First-principles data

EAM (force field) predicts that NiCuAl (Cm) (-1.2% uniaxial strain along [001]) (remark: doubtful: it relaxed to a cell whose proportions differ from the given one's by over 8%) has an energy relative to the unstrained cell of 0.290 meV/atom and a uniaxial stress, positive in tension of -0.608 GPa.
PET-OMAD-S (machine-learned potential) gives TiTaRuCu (#216) (-2.4% biaxial strain parallel to (001), zero out-of-plane strain) an energy relative to the unstrained cell of 20.49 meV/atom and a mean in-plane stress, positive in tension of -9.822 GPa.
SevenNet-0 (machine-learned potential) predicts that Bi2FeAlO6 (R3) (+1.2% uniaxial strain along [1-100]) (remark: not the ground state) has an energy relative to the unstrained cell of 0.702 meV/atom and a uniaxial stress, positive in tension of 1.550 GPa.
DFT (PBE) predicts that Sr2SiCO6 (#155) (+3% biaxial strain parallel to (0001), zero out-of-plane strain) has an energy relative to the unstrained cell of 12.47 meV/atom and a mean in-plane stress, positive in tension of 4.109 GPa.
DFT (LDA) gives Cd2PI (#156) (-2.4% biaxial strain parallel to (0001), zero out-of-plane strain) an energy relative to the unstrained cell of 13.03 meV/atom and a mean in-plane stress, positive in tension of -3.060 GPa.
PET-OMat-S (machine-learned potential) gives Ni3Sn4 (#12) (-3% equibiaxial strain in (100)) an energy relative to the unstrained cell of 16.57 meV/atom and a mean in-plane stress, positive in tension of -5.040 GPa.
MACE-MPA-0 (machine-learned potential) predicts that delafossite CuTaN2 (#166) (+1.2% equibiaxial strain in (0001)) has an energy relative to the unstrained cell of 4.856 meV/atom and a mean in-plane stress, positive in tension of 4.990 GPa.
MACE-MPA-0 (machine-learned potential) predicts that YTaCu2Si4 (#99) (+2.4% biaxial strain parallel to (110), zero out-of-plane strain) has an energy relative to the unstrained cell of 16.78 meV/atom and a mean in-plane stress, positive in tension of 6.574 GPa.
SevenNet-l3i5+D3(BJ) (machine-learned potential) predicts that β-Ge3N4 (P63/m) (-1.5% uniaxial strain along [0001]) has an energy relative to the unstrained cell of 3.016 meV/atom and a uniaxial stress, positive in tension of -5.214 GPa.
MACE-MPA-0 (machine-learned potential) predicts that Pt3NiAl4 (#146) (-1.2% equibiaxial strain in (0001)) has an energy relative to the unstrained cell of 4.064 meV/atom and a mean in-plane stress, positive in tension of -3.886 GPa.
DFT (PBE) gives WMoO6 (Cmm2) (-1.5% uniaxial strain along [001]) an energy relative to the unstrained cell of 0.772 meV/atom and a uniaxial stress, positive in tension of -1.021 GPa.
SevenNet-0 (machine-learned potential) predicts that Pt7PdGeSi7 (#6) (uniaxial strain ε = +0.75% along [001]) has an energy relative to the unstrained cell of 0.205 meV/atom and a uniaxial stress, positive in tension of 0.615 GPa.
MACE-MPA-0 (machine-learned potential) gives Pt3Pd5 (Cmm2) (+2% biaxial strain in the (001) plane) an energy relative to the unstrained cell of 11.28 meV/atom and a mean in-plane stress, positive in tension of 5.747 GPa.
PET-OMat-S+D3(BJ) (machine-learned potential) gives ordered In0.25Ga0.75N (#38) (-1.5% equibiaxial strain in (010)) an energy relative to the unstrained cell of 5.775 meV/atom and a mean in-plane stress, positive in tension of -5.032 GPa.
PBE+rVV10L gives orthorhombic RuTe2 (uniaxial strain ε = +3.6% along [100]) an energy relative to the unstrained cell of 11.49 meV/atom and a uniaxial stress, positive in tension of 4.467 GPa.
PET-OMAD-S (machine-learned potential) gives ordered Hf0.5Zr0.5Si2 (#51) (+0.5% equibiaxial strain in (010)) an energy relative to the unstrained cell of 0.532 meV/atom and a mean in-plane stress, positive in tension of 1.072 GPa.